Calculated properties

Formula	Symmetry	Case	Theory	Remark	Result	experimental value
tetragonal InAuLaGe2	I-4m2, No. 119	-	DFT (PBEsol)	-	elastic stiffness c33 122.1 GPa; elastic stiffness c44 6.34 GPa; Drude plasma energy ħω_p averaged over directions 4.821 eV; unscreened plasma energy in the basal plane 4.092 eV; c-axis Drude plasma frequency 6.019 eV; direction-averaged ρλ 18.05 10⁻¹⁶ Ω m²	-
orthorhombic V2Mg3O8	Cmce, No. 64	(001) plane strained biaxially by -1%	hybrid DFT (HSE06)	-	computed band gap E_g 5.1 eV	unstrained V2Mg3O8 (Cmce): optical gap 3.85 eV (fundamental absorption boundary, optical absorption)
orthorhombic AlKSeTe	I212121, No. 24	[010] axis strained uniaxially by +1.2%	DFT (PBEsol)	-	lowest q = 0 optical phonon frequency ν_opt (minus sign if imaginary) 39.48 cm^-1; ⟨ε_∞⟩ 5.265; mean long-wavelength refractive index 2.295	-
monoclinic AlGa2In2As2Sb3	Cm, No. 8	-	DFT (LDA)	-	volume 28 Å^3/atom	-
cubic ZnPbRb2F6	Fm-3m, No. 225	-	mTASK	-	electron band mass 0.74 m₀	-
tetragonal BiLi6Sb	P4/mmm, No. 123	-	LDA (VWN)	doubtful: it includes the strain energy of another functional's geometry	excess enthalpy over a mechanical mixture of Fm-3m Li3Sb and Fm-3m Li3Bi 1.011 meV per atom	-
Mn4Zn3GaPb4	Amm2	-	hybrid DFT (HSE06)	not the ground state	DOS within ~0.4 eV of E_F 0.336 states/eV per atom; spin polarization near E_F -13.60 %; maximum spin magnetic moment on a single atom 4.340 μ_B	-
tetragonal Ta2Y2GeSi	P4mm, No. 99	-	DFT (PBEsol)	without LO-TO splitting	top zone-centre optical mode 308 cm^-1	-